DFT results

Zn2Te3O8 [#15], antimony dopant on a tellurium site, 8f (0.14, 0.2, 0.05), growth conditions giving the lowest defect formation energy
functional: r²SCAN with HSE06 band edges
E_form (EF at midgap): 0.66 eV

La2Y2Sn2O(0 0 1) [#139], La-terminated, with Sn beneath
functional: DFT-r2SCAN
outward displacement of the outermost La atoms relative to the slab centre: -0.17 Å

alpha-quartz GeO2 [P3121], vacancy of Ge next to interstitial H
functional: DFT-HSE06
remark: v_Ge–H_i can rearrange into a lower defect; v_Ge can rearrange into a lower defect
binding energy of the complex for EF at midgap (isolated defects minus complex): 1.96 eV
binding energy of the complex for neutral pair from neutral constituents (isolated defects minus complex): 4.38 eV

MgZnO2 [#166], fluorine dopant on an oxygen site, in the growth regime where the defect forms most readily
functional: r²SCAN with HSE06 band edges
formation energy at the VBM for charge state +1: -2.37 eV
formation energy at the VBM for charge state 0: 2.09 eV
formation energy at the VBM for charge state -1: 7.32 eV

CoSn-type NiIn, neutral indium vacancy, 2d site at (1/3, 2/3, 0.5), In-rich limit
functional: DFT-r2SCAN
formation energy without structural relaxation: 2.64 eV
ΔM_tot: 0.0 μ_B

theophrastite (nickel hydroxide), (0001) slab, H-terminated, with O beneath
functional: r²SCAN+U+rVV10
surface energy per unit area: 0.35 J/m2

Zn2GaPN4(0 0 1) [#82], terminated by a half-occupied layer of N, with ZnP beneath
functional: DFT-r2SCAN
work function Φ: 6.47 eV

corundum-type In2O3 [R-3c]
functional: DFT-r2SCAN
dNN(In–O): 2.13 Å

Fe10Si(0 1 0) [#12], Fe10Si-terminated, with Fe10Si beneath
functional: DFT-r2SCAN
outward displacement of the outermost Fe atoms relative to the slab centre: -0.01 Å
outward displacement of the outermost Si atoms relative to the slab centre: -0.05 Å

monoclinic hafnium oxide [#14], niobium dopant on a hafnium site adjacent to a tin dopant on a hafnium site
functional: DFT-HSE06
binding energy of the complex for Fermi level at the host's own trapped hole's level (isolated defects minus complex): 0.05 eV
binding energy of the complex for EF at midgap (isolated defects minus complex): 0.11 eV
binding energy of the complex for EF at the CBM (isolated defects minus complex): -0.27 eV
binding energy of the complex for neutral pair from neutral constituents (isolated defects minus complex): 0.08 eV

CeB2C2 [#127], neutral cerium vacancy, Ce-rich conditions
functional: DFT-r2SCAN
formation energy without structural relaxation: 3.83 eV
ΔM_tot: 1.1 μ_B

Ba2IrO4(1 0 3) [#142], BaO2-terminated, with Ir beneath
functional: DFT-r2SCAN
m_loc of the uppermost Ir sites: 1.05 μ_B